Ti2GaGe3 (space group Pmma), (113) surface
functional: r²SCAN
work function: 4.39 eV